{"compound": "orthorhombic Tl2HgS2", "space_group": "Pnnm", "method": "r²SCAN", "formation energy per atom [eV per atom]": -0.3}